We ran optB86b-vdW on Bi3SbS4Te2 [Pm] (remark: doubtful) and found that its directionally averaged hole effective mass (harmonic mean) is 0.814 mₑ.

We ran HSE06 on monoclinic Sr₄GeTeI₂ [P2/m, monoclinic] (remark: doubtful) and found that its directionally averaged hole effective mass (harmonic mean) is 0.465 mₑ.

When orthorhombic B₄Se₄ClF₃ [Amm2, orthorhombic] is calculated with LDA, the directionally averaged hole effective mass (harmonic mean) is 0.683 mₑ and the E_mix (ref. BSeF and BSeCl, both Amm2) is 5.606 meV/atom.

When rhombohedral Cd₄ZnSTe₄ [R3m, rhombohedral] is calculated with SCAN+rVV10, the directionally averaged hole effective mass (harmonic mean) is 0.203 mₑ.

We ran PBEsol on tetragonal MgAg₂SiS₄ [P4̄2m, tetragonal] and found that its directionally averaged hole effective mass (harmonic mean) is 1.144 mₑ, its isotropic shear modulus μ (Hill approximation) is 18.57 GPa, its polycrystalline Young's modulus (Hill) is 51.02 GPa, its c11 is 83.98 GPa and its c12 is 60.37 GPa.

When orthorhombic Ba₄PCl₅ [Immm, orthorhombic] is calculated with r2SCAN (remark: doubtful), the directionally averaged hole effective mass (harmonic mean) is 2.788 mₑ.

We ran N12 on orthorhombic TaNbP₂O₁₀ [Amm2, orthorhombic] and found that its directionally averaged hole effective mass (harmonic mean) is 1.909 mₑ.

When monoclinic Ba₂Ga₂O₅ [C2/m, monoclinic] is calculated with r2SCAN (remark: doubtful), the directionally averaged hole effective mass (harmonic mean) is 1.401 mₑ.

When monoclinic TiZr₂S₆ [C2/m, monoclinic] is calculated with HSE06+D3(BJ), the directionally averaged hole effective mass (harmonic mean) is 0.546 mₑ, the isotropic shear modulus μ (Hill approximation) is 33.79 GPa, the polycrystalline Young's modulus (Hill) is 81.93 GPa, the highest Γ-point phonon frequency of the simulation cell is 373.0 cm⁻¹ and the νH is 0.212.

When rhombohedral Bi₂CrInO₆ [R3, rhombohedral] is calculated with PBEsol, the directionally averaged hole effective mass (harmonic mean) is 2.993 mₑ, the isotropic shear modulus μ (Hill approximation) is 47.51 GPa, the polycrystalline Young's modulus (Hill) is 126.2 GPa, the c11 is 222.2 GPa, the c12 is 139.7 GPa and the c13 is 74.67 GPa.

When monoclinic Cd₂Be₄SOTe₄ [C2, monoclinic] is calculated with mBJ (remark: doubtful), the directionally averaged hole effective mass (harmonic mean) is 0.442 mₑ.

When tetragonal Cs₃AuI₂ [I4/mmm, tetragonal] is calculated with WC, the directionally averaged hole effective mass (harmonic mean) is 1.318 mₑ.

When hexagonal KInO₂ [P6₃/mmc, hexagonal] is calculated with PBEsol (remark: doubtful), the directionally averaged hole effective mass (harmonic mean) is 1.690 mₑ.

When tetragonal InB₄N₅ [I4̄m2, tetragonal] is calculated with r2SCAN (remark: doubtful), the directionally averaged hole effective mass (harmonic mean) is 0.900 mₑ.

We ran vdW-DF3-opt1 on monoclinic MgZn₃S₂SeTe [Pm, monoclinic] and found that its directionally averaged hole effective mass (harmonic mean) is 0.422 mₑ and its E_mix (ref. Zn₄S₂SeTe and Mg₄S₂SeTe, both Pm) is 40.33 meV/atom.

When hexagonal RbCsSc₂Te₄ [P6̄m2, hexagonal] is calculated with mTASK, the directionally averaged hole effective mass (harmonic mean) is 0.427 mₑ.

When rhombohedral SrMgSe₂ [R3m, rhombohedral] is calculated with LDA, the directionally averaged hole effective mass (harmonic mean) is 0.322 mₑ.

When rhombohedral In₂ScAlAs₄ [R3m, rhombohedral] is calculated with PBEsol, the directionally averaged hole effective mass (harmonic mean) is 0.278 mₑ.

We ran optB86b-vdW on Rb2LaScS4 [P-3m1] (remark: doubtful) and found that its directionally averaged hole effective mass (harmonic mean) is 2.091 mₑ.

When monoclinic Pb₂ZnO₂Cl₂ [C2/m, monoclinic] is calculated with LDA, the directionally averaged hole effective mass (harmonic mean) is 0.944 mₑ.

We ran r2SCAN on AgCuAl2S4 [I-4] and found that its directionally averaged hole effective mass (harmonic mean) is 1.103 mₑ.

We ran LDA on rhombohedral HgBe₄SSe₄ [R3m, rhombohedral] and found that its directionally averaged hole effective mass (harmonic mean) is 0.407 mₑ.

We ran LDA on tetragonal Ti₂PtNiGe₂ [P4̄m2, tetragonal] and found that its directionally averaged hole effective mass (harmonic mean) is 0.723 mₑ.

When monoclinic ordered ZnSe₀.₇₅Te₀.₂₅ [Cm, monoclinic] is calculated with EV93, the directionally averaged hole effective mass (harmonic mean) is 0.347 mₑ.

We ran GAM on monoclinic ordered Zn₀.₅Cd₀.₅Sb₂ [Pc, monoclinic] and found that its directionally averaged hole effective mass (harmonic mean) is 0.377 mₑ, its highest Γ-point phonon frequency of the simulation cell is 166.4 cm⁻¹ and its E_mix (ref. ZnSb₂ and CdSb₂, both Pna21) is 6.442 meV/atom.

We ran TM on tetragonal RbKAg₂Se₂ [P4mm, tetragonal] (remark: doubtful) and found that its directionally averaged hole effective mass (harmonic mean) is 0.800 mₑ.

We ran PBEsol on orthorhombic RbCsAuBi [Ama2, orthorhombic] (remark: doubtful) and found that its directionally averaged hole effective mass (harmonic mean) is 1.380 mₑ.

When trigonal CsTlHfF₆ [P312, trigonal] is calculated with PBEsol (remark: doubtful), the directionally averaged hole effective mass (harmonic mean) is 5.211 mₑ.

We ran r2SCAN+D3(BJ)-ATM on monoclinic BaCu₂SiSe₂Te₂ [C2, monoclinic] and found that its directionally averaged hole effective mass (harmonic mean) is 1.525 mₑ.

When tetragonal NaLiRaSnSe₄ [I4̄, tetragonal] is calculated with r2SCAN, the directionally averaged hole effective mass (harmonic mean) is 1.171 mₑ, the highest Γ-point phonon frequency of the simulation cell is 313.7 cm⁻¹ and the E_mix (ref. Li₂RaSnSe₄ and Na₂RaSnSe₄, both I4̄2m) is -8.614 meV/atom.

We ran r2SCAN on tetragonal Rb₂SeI₄ [I4/mmm, tetragonal] and found that its directionally averaged hole effective mass (harmonic mean) is 3.996 mₑ.

We ran r2SCAN+D4 on orthorhombic Cs₂K₃NaH₄Br₂ [Amm2, orthorhombic] (remark: doubtful) and found that its directionally averaged hole effective mass (harmonic mean) is 2.435 mₑ.